Simulation summary

As2Se3 (amorphous), reaction As-Se + HF → As-F + H-Se of one molecule with one As-Se bond, pristine network before the molecule arrives, at one representative 2.41 Å bond from the attacked As in its AsSe3 unit to the leaving Se, which bridges 2 As at 94° by r2SCAN+rVV10 (remark: a learned potential made the glass) => Bader charge on As at the site of attack 0.48 e, QTAIM charge of the leaving Se atom -0.34 e
hexagonal GaN, H interstitial paired with O incorporated on the N sublattice, overall spin moment 1 μB when the defect charge is +1, 0 μB when it is 0, metastable arrangement when it is +1 by HISS (remark: one charge is never the lowest (negative U); the pair isn't bound at some charges; such values missed their lab check) => emission linewidth at 0 K for electron capture by the +1 charge state 0.62 eV
tetragonal Al3Hf (space group I4/mmm), interstitial Hf, D0₂₂ phase by PBEsol + transition-state theory with r2SCAN vibrations (remark: the same calculation in r2SCAN missed its lab check on diffusion in compounds; its lowest form is Hf on Al's site plus Al interstitial; a lower path may exist) => base-10 logarithm of the c-axis defect diffusivity in cm²/s at 300 °C -23.8
c-In2O3, Sn incorporated on the In sublattice paired with N incorporated on the O sublattice, ground-state configuration in each charge state by hybrid DFT (HSE06) (remark: not checked against measurements) => lowest eigenvalue of the elastic dipole tensor in charge state 0 (positive for lattice expansion) -0.8 eV, intermediate principal elastic dipole component, charge 0 (sign convention: positive = expansive) -0.7 eV, elastic dipole tensor, max. principal value (q = 0, > 0 for expansion) 0.5 eV
InGaZnO4 (amorphous, low density, 5.53 g/cm³), O atom (bonded to 2 In, 1 Ga and 1 Zn; to 1 In, 1 Ga and 1 Zn without the defect; 3.37 Å from the defect) at an O vacancy with one H 2.2 Å away (charge -1; as H on metal; the missing O was bonded to 2 In and 1 Ga; the metals nearest to the vacant site are In at 1.4 Å, In at 1.9 Å, Ga at 2.9 Å, Zn at 3.0 Å and Ga at 3.1 Å) by DFT (r2SCAN) (remark: not checked against measurements; a learned potential made the glass; it may ionize in a larger cell; metals trap two of the electrons, and in HSE06 such forms are almost never as stable as charge +1; without the cell's charged background, about 0.2 eV higher per unit of positive charge; with the core hole its sign may differ) => O 1s binding energy shift in the initial-state approximation, relative to the O mean in the pristine film -0.21 eV, ΔE_B(O 1s, initial state) with respect to the same site in the defect-free cell -0.28 eV
interstitial F at the B20 CoSi(001)/Ti(0001) coincidence interface, lowest-energy site, 1 solute per 1.15 nm², 6:15 coincidence of surface cells, 0° rotation, Ti strained 3.4% and -0.5% by DFT (r2SCAN) (remark: an idealized interface, with no sites tried inside the Ti; the partner has distorted; r2SCAN probably overstates its magnetism; a lower, rearranged form isn't counted; may not be fully relaxed; the host has moments that may be an artifact; the interface was relaxed in a higher electronic state) => smallest F-Ti spacing around the F solute 2.01 angstrom, Hirshfeld magnetic moment of the F solute 0.01 Bohr magnetons, atomic volume of the F solute (Voronoi) 12.1 Å3
isolated Co adatom on Ta(110) with 25% Cu in the top layer by transition-state theory on RPBE with r2SCAN+rVV10's prefactor (remark: not checked against measurements; the adatom is metastable, as it's lower once it enters or rearranges the surface; functionals disagree on its spin; the added element's arrangement is assumed) => hop frequency per pathway in the easiest direction at 25 °C 1.1 s⁻¹, hop frequency per pathway in the easiest direction at 100 °C 390 s⁻¹, hop frequency per pathway in the easiest direction at 250 °C 310000 s⁻¹, hop frequency per pathway in the easiest direction at 400 °C 1.3e+07 s⁻¹
amorphous InZnO_x (In/Zn = 1/2), O atom (bonded to 1 In and 4 Zn; to 1 In and 3 Zn without the defect; 3.97 Å from the defect) at an O vacancy (charge +2; the missing O was bonded to 2 In and 2 Zn; nearest metals Zn at 2.2 Å, Zn at 2.7 Å, In at 2.8 Å, In at 3.0 Å and Zn at 3.1 Å) by HSE06 on r2SCAN geometries (remark: such values missed their lab check; a learned potential made the glass) => electric quadrupole coupling constant C_Q of the O-17 nucleus -1.52 MHz